Computed values

Crystal  Symmetry  System  Functional  Remark  Formation enthalpy [eV atom⁻¹]
MnGa  Pm-3m  -  r2SCAN  doubtful  -0.15
RuNiGe2  Pmc21  -  PBEsol  -  -0.34
Pt3Zn3Sn2  Pm  -  SevenNet-0 (machine-learned potential)  -  -0.44
Au2AsCl  R3m  -  PBE  -  0.07
CaHgCl4  P-4m2  -  PBE+D3(BJ)  -  -1.54
Ta5V2Fe6  R-3m  -  PBE  -  -0.16
WCu  Pm-3m  -  PBEsol  -  0.61
Fe3Rh4In  Pmmm  -  PBEsol  -  -0.05
ZrWN2  P-3m1  -  LAK  doubtful: it includes the strain energy of another functional's geometry  -0.70
LaPd2P2  I4/mmm  -  PBE  -  -1.02
Ga4Al3N4Sb3  Cm  -  PBEsol  -  -0.32
MgZnTe2  Cm  Cm order with 54% unlike pairs  LDA  -  -0.60